Computed values

At the DFT-PBE level, fluorite-type niobium dihydride (space group Fm-3m, No. 225) shows a net magnetic moment μ of 0.00 μB per atom. According to DFT-PBE, Sn$_4$RhCs (001) (space group I4/mcm, No. 140) (different surface termination) has a surface formation energy of 0.31 J/m^2.